Calculated properties

r2SCAN meta-GGA predicts that tetragonal Na₂MgH₄ (I4/mmm) has an elastic stiffness coefficient c33 of 62.07 GPa, an elastic stiffness coefficient c44 of 26.71 GPa, a polycrystalline Poisson's ratio ν (Hill average) of 0.192, a longitudinal sound velocity v_l (polycrystalline) of 6.796 km s⁻¹, an aggregate shear-wave velocity V_S of 4.197 km s⁻¹ and a Debye temperature derived from elastic moduli of 598.2 K. HSE06+D3(BJ) predicts that trigonal NbSn₄S₆Se₄ (P3m1) (+2.4% shear strain between [11-20] and [1-100]) has a theoretical band gap E_g of 0.00 eV. r2SCAN meta-GGA predicts that rhombohedral Pt₅Ni₃ (R-3m) has a total magnetic moment per atom of 0.48 μ_B/atom. r2SCAN meta-GGA predicts that rhombohedral La₂FeTe (R-3m) has a formation energy of -0.56 eV/atom. rev-vdW-DF2 predicts that monoclinic W₂Mo₂Se₃Te₅ (Cm) (remark: doubtful) has an electron effective mass m* of 0.51 mₑ. PET-MAD-S 1.6 (machine-learned potential) gives tetragonal Sc₂Ru₄GaSn (P4/mmm) a mean atomic volume of 15.5 A^3/atom. PET-OMat-S (machine-learned potential) gives trigonal Co₂Pt (P-3m1) a Hill-averaged shear modulus G_H of 101.2 GPa, an E_VRH of 261.6 GPa, an elastic stiffness coefficient c11 of 385.3 GPa, an elastic stiffness coefficient c12 of 149.0 GPa, an elastic stiffness coefficient c13 of 113.9 GPa and an elastic stiffness coefficient c33 of 369.6 GPa. r2SCAN+rVV10 gives hexagonal PdSe (P6₃/mmc) a ρ of 8.478 g/cm^3, a mean nearest-neighbour distance of 2.632 angstrom, an a-axis lattice constant of 3.817 angstrom, a length of lattice vector c of 5.756 angstrom and a shortest Pd nearest-neighbor distance of 2.632 angstrom. Experimentally, PdSe (P42/m) has a density of 7.8 g/cm³. MACE-MPA-0 (machine-learned potential) predicts that Li2MnCl4 (I-42m) (+2.4% biaxial strain in the (001) plane, other dimensions held) has a ΔE vs. the undeformed cell of 2.146 meV/atom and a mean in-plane normal stress in the tension-positive convention of 0.533 GPa. HSE06 hybrid DFT gives orthorhombic In₃GaAs₃Sb (Amm2) a theoretical band gap E_g of 0.34 eV. HSE06 hybrid DFT gives La2Ni4AlSi3 (P-4m2) a density of states within about 0.2 eV of the Fermi energy of 0.478 states/eV per atom. HSE06+D3(BJ) predicts that orthorhombic TeO₂Cl₂ (Fdd2) has a formation energy of -0.36 eV/atom. HSE06 hybrid DFT predicts that orthorhombic Fe₃CoPtNi₇ (Pmmm) (+1% biaxial strain in the (001) plane) has a density of states within about 0.4 eV of the Fermi energy of 0.203 states/eV per atom, a spin polarization around the Fermi energy of -5.62 %, a maximum atom-resolved spin moment of 3.528 μ_B, a ΔE vs. the undeformed cell of 1.644 meV/atom and a mean in-plane normal stress in the tension-positive convention of 2.128 GPa. GW (G0W0 from PBEsol) gives monoclinic C₈H₁₀N₂ (P2₁/c) (at 4 GPa) a theoretical band gap E_g of 8.59 eV. r2SCAN meta-GGA gives hexagonal Ge2Bi2Te5 (P-3m1) (-2.4% biaxial strain in the (0001) plane, other dimensions held) a theoretical minimum direct energy gap of 0.605 eV. AM05 predicts that monoclinic Lu₂C₃N₆ (C2/m) has a theoretical band gap E_g of 2.38 eV.